Calculated properties

Crystal  System  Functional  Remark  Defect level (0/-1) above EV of silicon [eV]
SiO2 on Si(001)  Si dangling bond (backed by three Si, a model of the Pb1 centre) with added O near the interface, 0.7 Å into the Si from interface 2  TASK  one site in one model; a lower structure may be missing; the passivant also bonds to other atoms; the defect moves or rebonds away from this site; a nearby site is lower; the same calculation in HSE06 missed its lab check  0.58